DFT results

Calculations on C15H12AuNO2 (P-1) with r2SCAN+SOC yield a hole-band spin splitting of 0.00 meV, a valence-band spin-splitting strength α_v of 0.00 eV Å, a conduction-electron spin splitting of 0.00 meV and a spin-splitting coefficient α_CB of 0.00 eV Å.